Simulation summary

| Crystal | Symmetry | System | Functional | Calculated VBM–CBM gap [eV] | observed |
|---|---|---|---|---|---|
| Cd<sub>2</sub>ZnTe<sub>3</sub> | I-4m2 | -3% equibiaxial strain in (001) | PBE+rVV10L | 0.63 | - |
| cinnabar-type HgSe | P3<sub>1</sub>21 | - | SCAN | 1.48 | HgSe (F-43m): band gap 0.0 eV (zero-gap material) |
| Cd2OS | P3m1 | - | rev-vdW-DF2 | 0.00 | - |
| Fe7Co | Immm | -0.5% biaxial strain in the (001) plane | PBEsol | 0.00 | - |